Crystal & Space group & Method & Energy of formation [eV/atom] \\
\hline
PbSiC$_2$ & P3m1 & DFT-PBEsol & 0.8 \\
SrAl$_2$TiO$_6$ & I$\bar{4}$2m & MACE-MPA-0+D3(BJ) (machine-learned potential) & -3.0 \\
LuAgSSe & I41md & PET-MAD-S 1.6 (machine-learned potential) & -1.4 \\
Y2InN3 & I4/mmm & DFT-PBE & -1.1 \\